First-principles data

trigonal ordered Sc0.5Ga0.5N in P3m1, no. 156, ε_biax = +1.5% in the (11-20) plane / DFT-PBEsol / energy difference ΔE with respect to the unstrained lattice: 4.215 meV per atom / average in-plane stress (tensile positive): 3.678 GPa
L12 Pt3Ag / DFT (LDA) (remark: without LO-TO splitting) / highest Γ-point phonon frequency: 213 1/cm